Crystal; Space group; Case; Functional; Result
AuCo2Sn; P-6m2; spins alternating (10-10) planes; GGA-PBEsol; "density of states within about 0.4 eV of the Fermi energy 1.143 states/eV per atom; maximum site-projected spin moment 1.132 μ_B; energy relative to the ferromagnetically initialized state 6.60 meV per Co atom"
MnFeCo2; P2/m; +3% uniaxial strain along [100], other dimensions held; GGA-PBE; "mean NN distance 2.458 Å; smallest first-neighbour distance of iron 2.451 Å; maximum first-shell bond length around iron 2.550 Å"